tetragonal HfVTa4Si4 (P4/m)
functional: LAK
remark: doubtful: it includes the strain energy of another functional's geometry
mixing energy relative to VTa2Si2 and HfTa2Si2 in the P4/mbm structure: 27.47 meV per atom